At the DFT (PBEsol) level, SrCaPd2Al6 in No. 38 shows an average DOS within approximately ±0.2 eV of the Fermi level of 0.429 states/eV per atom. At the DFT (r2SCAN) level, Ti3Ru2Cu in No. 123 (+2.4% uniaxial strain along [001], other dimensions held) shows an average DOS within approximately ±0.2 eV of the Fermi level of 0.658 states/eV per atom, an E_strain of 5.828 meV/atom and an axial stress under uniaxial loading (tensile positive) of 5.813 GPa. At the DFT (r2SCAN) level, LiVPtZn in No. 216 shows a Voigt-Reuss-Hill Poisson ratio ν_VRH of 0.303, a longitudinal sound speed in the polycrystalline material of 5.029 km/s, a shear sound speed (polycrystalline) of 2.675 km/s and a Debye characteristic temperature from elastic data of 375.4 K. According to PET-OMat-S (machine-learned potential), SrCa3Ag4 in No. 156 has an elastic modulus C44 of 10.38 GPa, a Voigt-Reuss-Hill Poisson ratio ν_VRH of 0.316, a longitudinal sound speed in the polycrystalline material of 2.909 km/s, a shear sound speed (polycrystalline) of 1.509 km/s and a Debye characteristic temperature from elastic data of 157.5 K. According to DFT (PBEsol), MnAg3Se4 in No. 121 (spins alternating (001) planes) has a unit-cell parameter a of 5.919 Å, a lattice constant c of 10.85 Å, a calculated density of 6.070 g/cm³ and a nearest-neighbor distance averaged over all atoms of 2.383 Å. At the TM level, B6NP4As in No. 156 shows a formation energy from the elements of -0.19 eV/atom. According to DFT (PBEsol), Mo2Co5Ir in No. 38 has a calculated density of 12.04 g/cm³, a nearest-neighbor distance averaged over all atoms of 2.490 Å, a unit-cell parameter a of 4.093 Å, a cell length b of 5.168 Å, a lattice constant c of 8.852 Å and a mean distance between the iridium site and the 12 closest atoms of 2.559 Å. According to hybrid DFT (HSE06), LuMgSn2 in No. 129 has a formation energy from the elements of -0.44 eV/atom. According to DFT (PBEsol), Ti2Nb2CN in No. 156 has a formation energy from the elements of -0.91 eV/atom. At the DFT (PBEsol) level, KHF2 in No. 194 (remark: doubtful) shows a directionally averaged hole effective mass (harmonic mean) of 5.204 m_e. At the Stillinger-Weber (force field) level, Cd2Hg4S3Se3 in P3m1 (+1.2% biaxial strain in the (0001) plane) shows an E_strain of 2.565 meV/atom and a ⟨σ_∥⟩ (tension positive) of 1.281 GPa. At the hybrid DFT (HSE06) level, PbTe in No. 221 (at 4.5 GPa) shows an average DOS within approximately ±0.2 eV of the Fermi level of 0.468 states/eV per atom and a mean Fermi velocity ⟨v_F⟩ of 7.599 10⁵ m/s. According to evGW0@r²SCAN, AlNbO4 in No. 18 (-1% biaxial strain in the (100) plane) has a theoretical lowest direct band-gap energy E_dir of 4.472 eV. According to optB88-vdW, Mn2Fe5In in No. 139 (remark: doubtful: it includes the strain energy of another functional's geometry) has a formation energy from the elements of 0.17 eV/atom. According to HISS, MnCoFe6Pt2Ni6 in No. 8 has a magnetic moment per atom of 1.92 μB/atom. At the DFT (r2SCAN) level, LiYbO2 in No. 166 (remark: 4f levels left out) shows a directionally averaged hole effective mass (harmonic mean) of 1.713 m_e. At the DFT (r2SCAN) level, InCuPbS3 in Cmcm shows a cell volume per atom of 21.0 A^3/atom. At the DFT (PBEsol) level, Cu2HgTiS4 in No. 121 (+0.75% uniaxial strain along [100]) shows an E_strain of 0.103 meV/atom and an axial stress under uniaxial loading (tensile positive) of 0.252 GPa. At the MACE-MPA-0 (machine-learned potential) level, CoCu3Al4 in No. 65 shows a bulk modulus B_0 of 137 GPa. According to DFT (r2SCAN), Ta2Pt2GeSi in No. 26 has a formation energy from the elements of -0.60 eV/atom. At the DFT (PBEsol) level, paraelectric LiNbO3 shows an elastic modulus C33 of 267.9 GPa, an elastic modulus C44 of 101.3 GPa, a Voigt-Reuss-Hill Poisson ratio ν_VRH of 0.242, a longitudinal sound speed in the polycrystalline material of 7.755 km/s, a shear sound speed (polycrystalline) of 4.525 km/s and a Debye characteristic temperature from elastic data of 680.6 K. In experiments on LiNbO3 (R3c), the longitudinal speed of sound is 7.36 km/s (thickness mode of piezoelectric plate), the transverse speed of sound is 3600 m/s (single crystal, quasi-shear wave, about 5 deg from Z axis in Y-Z plane) and the Debye temperature is 503 K (diffraction, niobium-rich crystal, X-ray Debye-Waller factor). In experiments on LiNbO3 (trigonal, R3c), the Poisson's ratio is 0.258 (single crystal, 293 K, Hill average of single-crystal constants, adiabatic, resonance). At the DFT (PBEsol) level, Mn13CoIr2 in No. 123 (remark: doubtful) shows a formation energy from the elements of -0.09 eV/atom. At the MACE-MPA-0 (machine-learned potential) level, hexagonal Mn3Ge (-0.75% uniaxial strain along [0001]) shows an E_strain of 0.472 meV/atom and an axial stress under uniaxial loading (tensile positive) of -1.712 GPa. At the SevenNet-l3i5 (machine-learned potential) level, TaIrNi2 in No. 123 shows a formation energy from the elements of -0.43 eV/atom.